a collision-limit estimate on PBE0-D3(BJ) predicts that the gas-phase reaction CuCp(thf) → CuCp + THF (thf: tetrahydrofuran) (remark: not checked against measurements) has an upper limit of log10 k∞ (k∞ in s⁻¹) at 200 °C of 6.1, an upper limit of log10 k∞ (k∞ in s⁻¹) at 300 °C of 8.2 and an upper limit of log10 k∞ (k∞ in s⁻¹) at 400 °C of 9.7.

LAK gives PtSn4 in Ccce (r2SCAN-relaxed structure, c < a < b) a ρλ along the a axis at constant λ of 32.4 ×10⁻¹⁶ Ω m², a b-axis ρ₀λ figure of merit in the constant-mean-free-path approximation of 25.9 ×10⁻¹⁶ Ω m², a (ρ₀λ)_c, constant mean free path of 27.8 ×10⁻¹⁶ Ω m² and a ρλ product (constant mean free path, from the direction-averaged conductivity) of 28.4 ×10⁻¹⁶ Ω m².

LAK gives NbBe3 in R-3m (r²SCAN geometry) a mean Fermi velocity vF of 4.49 ×10⁵ m/s.

detailed balance with unit sticking on rev-vdW-DF2 gives MoI3 bound to the silicon-terminated (10-11) face of hexagonal-phase MoSi2 (remark: this method missed its lab check on binding energies; the surface itself rearranges; some starts fell apart, so it may be short-lived) a log10 of the rate constant for desorption in s⁻¹ at 200 °C of -27.7, a log10 of the rate constant for desorption in s⁻¹ at 300 °C of -19.6 and a log10 of the rate constant for desorption in s⁻¹ at 400 °C of -14.0.